Computed values

We ran r²SCAN+rVV10 on the reaction F* + HfCl4 → Cl* + HfFCl3 at a full inhibitor layer of aniline (bound by aniline → aniline*; 3.3 per nm²) on a-HfO₂ with 6.7 F/nm² (1.19 nm² cell) (remark: one patch of a glass that a learned potential made; the slab has a lower form) and found that its Bader charge of the reacting F atom at the transition state is -0.76 e and its Bader charge of the reacting Cl atom at the transition state is -0.69 e.